First-principles data

Compound, Symmetry, System, Method, Remark, O 1s core-level binding energy shift relative to interstitial O in charge state 0 [eV], "Initial-state component of the O 1s XPS chemical shift, referenced to the oxygen interstitial in the 0 charge state [eV]", O 1s XPS shift due to final-state effects (referenced to interstitial oxygen in the 0 charge state) [eV]
zinc-blende SiGe, F-43m, "B on Ge's site next to interstitial O, an ordered alloy, charge -1, atom: O with 1 B at 1.41 Å and 1 Si at 1.59 Å, part of the defect", r2SCAN ΔSCF, such values missed their lab check; one k-point can split like atoms by about 0.3 eV, 0.21, -0.01, 0.22